According to HSE06 hybrid DFT, a (001)-oriented surface of CaSn$_2$Bi$_2$ intermetallic (Cmcm) (9.2 Å film) (remark: doubtful: it includes the strain energy of another functional's geometry) has a surface energy σ of 0.4 J/m².